Computed values

GGA-PBEsol predicts that Fe5Pt6Co (Cmmm) has a mean atomic volume of 13.3 Å^3/atom.

TM predicts that 6H-SiC (P63mc) (+1.8% shear strain between [11-20] and [1-100]) has a conduction-band effective mass of 0.49 m_e. When unstrained SiC (6H, P63mc) is measured, the electron mass is 0.61 m_e.

DFT-LDA predicts that CaAg2C2O6 (P-3) (remark: doubtful) has a harmonic mean of the directional hole effective masses of 2.117 m_e.

rVV10 predicts that TaMnSe5 (P21/m) (+1.5% uniaxial strain along [010]) (remark: not the ground state) has a largest Se–ligand distance in the first coordination shell of 2.807 Å and an avg. transverse strain εT of -0.351 %.

GGA-PBEsol predicts that Mg2CuInSe4 (P1) (Cm order with 46% unlike pairs) has a mean atomic volume of 25.1 Å^3/atom.

r²SCAN predicts that Nb5MnPt4 (P4/mmm) has an E_f of -0.49 eV per atom.

DFT-LDA predicts that Sn2TiTe2Se4 (C2/m) (-3% biaxial strain in the (001) plane) has a calculated band-gap energy of 0.00 eV.

r²SCAN+D3(BJ) predicts that C4Cl3CoO4Ge (R3) (at 0.5 GPa) (remark: without LO-TO splitting) has a maximum zone-center phonon frequency (no LO-TO splitting) of 2173 cm-1.

GAM predicts that CsAg2TlSe2 (P-3m1) has a Debye temperature (elastic) of 142.9 K.

MACE-MPA-0 (machine-learned potential) predicts that Ba8LaYN10 (P4) has a stiffness matrix element C44 of 22.11 GPa, a Poisson's ratio (Voigt–Reuss–Hill average) of 0.294, a speed of sound (longitudinal, polycrystalline) of 3.569 km s⁻¹, a vt (polycrystal) of 1.928 km s⁻¹ and a Debye temperature (elastic) of 228.1 K.

SevenNet-l3i5 (machine-learned potential) gives MgCuAgZn6 (Cm) a mean atomic volume of 15.3 Å^3/atom.

PET-OMat-S (machine-learned potential) gives PtSeO4 (Cmcm) (at 5 GPa) a mean atomic volume of 11.8 Å^3/atom.

r²SCAN+rVV10 gives Mo5Ru3Ni2 (Cm) (at 10 GPa) an electronic DOS in a window of about ±0.2 eV centered on the Fermi energy of 0.859 states/eV per atom.

PBEsol+SOC gives VNi (I41/amd) (remark: doubtful: it includes the strain energy of another functional's geometry) an energy relative to the CsCl-type phase of -101.0 meV per atom.

MS1 predicts that Ir2CoAl4 (P4/mmm) has a net magnetization of 0.08 μ_B/atom.

vdW-DF3-opt2 predicts that HfSnPtSe6 (P3m1) has an E_f of -0.71 eV per atom.